Within PBE, Nb6Cr8Co8Ge7 (Fm-3m) is found to have a volume of 13.2 Å³ per atom.
RuPd5 (C2/m) was studied in MACE-MPA-0 (machine-learned potential), where its bulk modulus equals 164 GPa.
V2CrC2 (Cmc21) was studied in PBEsol (remark: doubtful: two programs disagree under PBEsol), where its reflectance at 589 nm equals 54.16 % and its extinction coefficient at 589 nm equals 3.208.
cubic Y4Po3Te (#221) was studied in optB88-vdW, where its formation energy equals -1.08 eV per atom.
Sn2SSeTe2 (P1) was studied in r2SCAN (remark: doubtful: it includes the strain energy of another functional's geometry), where its energy relative to the C2 order with 100% unlike pairs equals 1.323 meV/atom.
Within PBEsol, rhombohedral BiSb (#160) is found to have a shear modulus (Hill average) of 23.04 GPa, a Young's modulus (Hill average) of 58.42 GPa, an elastic constant C11 of 92.59 GPa, an elastic constant C12 of 26.28 GPa, an elastic constant C13 of 27.29 GPa and an elastic constant C33 of 48.36 GPa.
Within PBEsol, TiV2C2 (Immm) is found to have a volume of 10.8 Å³ per atom.
monoclinic W5Mo7 (#10) was studied in r2SCAN, where its reflectance at 589 nm equals 58.98 % and its refractive index at 193 nm equals 1.177.